DFT results

Task: estimate the MACE-MPA-0 (machine-learned potential) result for Pb3SnCd2Se6 in P-3m1.
Answer: E_form -0.52 eV atom⁻¹

Task: estimate the SevenNet-0 (machine-learned potential) result for RbCaCO3F in P-6m2.
Answer: E_form -2.45 eV atom⁻¹

Task: estimate the MACE-MPA-0 (machine-learned potential) result for Mg2Cd2ZnTe5 in R3m.
Answer: E_form -0.47 eV atom⁻¹

Q: What does RPA@r2SCAN give for SO2 in Aea2?
A: The E_form is -1.11 eV atom⁻¹.

Task: estimate the DFT-PBEsol result for V2GaO6 in C2/m.
Answer: E_form -2.21 eV atom⁻¹

Q: What does rev-vdW-DF2 give for CaVI4 in P2/m?
A: The E_form is -1.33 eV atom⁻¹.

Q: What does TM give for ZrP12 in Fm-3m?
A: The E_form is 0.78 eV atom⁻¹.

Q: What does rev-vdW-DF2 give for HfAuCu4 in F-43m (remark: doubtful: it includes the strain energy of another functional's geometry)?
A: The E_form is -0.27 eV atom⁻¹.

Task: estimate the SevenNet-0 (machine-learned potential) result for Co2Pt3Ni2 in I4mm.
Answer: E_form 0.04 eV atom⁻¹

Task: estimate the DFT (LDA) result for C5H3Cl2HgI2Bi in C2/c.
Answer: E_form -0.01 eV atom⁻¹

Q: What does SCAN give for LaCrRh6 in P4/mmm (remark: doubtful: it includes the strain energy of another functional's geometry)?
A: The E_form is -0.19 eV atom⁻¹.

Task: estimate the RPA@PBEsol result for BeCo2Si in P4/mmm (remark: doubtful: it includes the strain energy of another functional's geometry).
Answer: E_form -0.38 eV atom⁻¹

Q: What does MACE-MPA-0 (machine-learned potential) give for CoPt2Cu2 in P-3m1?
A: The E_form is -0.07 eV atom⁻¹.

Task: estimate the RPA@r2SCAN result for delafossite CuScO2 in R-3m.
Answer: E_form -2.64 eV atom⁻¹

Task: estimate the DFT-HSE06 result for Zr2RuPt3Si4 in P-4m2 (remark: doubtful: it includes the strain energy of another functional's geometry).
Answer: E_form -1.09 eV atom⁻¹

Q: What does DFT-HSE06 give for Cd2SnSiAs2Sb2 in P1 (remark: doubtful: it includes the strain energy of another functional's geometry)?
A: The E_form is -0.11 eV atom⁻¹.

Task: estimate the PET-OMat-S (machine-learned potential) result for Ti2Fe2Ir4CoNi3Ga4 in Fmm2.
Answer: E_form -0.46 eV atom⁻¹

Q: What does DFT (LDA) give for Ag2Cu5 in I4/mmm (remark: doubtful: it includes the strain energy of another functional's geometry)?
A: The E_form is 0.08 eV atom⁻¹.

Q: What does MACE-MPA-0 (machine-learned potential) give for Sc2Cd in I4/mmm?
A: The E_form is -0.18 eV atom⁻¹.

Task: estimate the rVV10 result for C18H10Te2 in P21/c.
Answer: E_form 0.02 eV atom⁻¹

Q: What does DFT-PBEsol give for Mn2Co4GeSb in P4/mmm?
A: The E_form is -0.17 eV atom⁻¹.

Q: What does MS0 give for V2Cr3Ru in R-3m?
A: The E_form is 0.16 eV atom⁻¹.

Q: What does DFT (LDA) give for Ti2MoGe2Si4 in C222 (remark: doubtful: it includes the strain energy of another functional's geometry)?
A: The E_form is -0.55 eV atom⁻¹.

Q: What does DFT-PBEsol give for LiSb3O4Br2 in Amm2?
A: The E_form is -1.38 eV atom⁻¹.

Q: What does r2SCAN+rVV10 give for Ti2SnMoS8 in Pmm2?
A: The E_form is -0.93 eV atom⁻¹.

Task: estimate the DFT-r2SCAN result for UAgSb2 in P4/nmm.
Answer: E_form -0.47 eV atom⁻¹

Task: estimate the PET-OMat-S (machine-learned potential) result for Hf2CoNiSi2Ge2 in P1 (P1 configuration, 38% heteroatomic pairs).
Answer: E_form -0.47 eV atom⁻¹

Q: What does DFT-HSE06 give for Cd2Mg4S3Se3 in P3m1?
A: The E_form is -1.23 eV atom⁻¹.

Q: What does DFT-r2SCAN give for Zn7Al in Fm-3m?
A: The E_form is 0.04 eV atom⁻¹.

Task: estimate the DFT-r2SCAN result for Au2AgCu2In in P3m1 (remark: doubtful: it includes the strain energy of another functional's geometry).
Answer: E_form 0.00 eV atom⁻¹

Q: What does WC give for Sr2BO3Br in P321 (remark: doubtful: it includes the strain energy of another functional's geometry)?
A: The E_form is -2.66 eV atom⁻¹.

Q: What does r2SCAN+D3(BJ) give for Ge2H7N3O2 in P-1?
A: The E_form is -0.11 eV atom⁻¹.